Q: What does DFT (PBEsol) give for a sheet of HfZrN2Br2 (+6% uniaxial strain in its plane, at right angles to a shortest lattice vector, other dimensions held)?
A: The VBM depth below vacuum is 6.35 eV.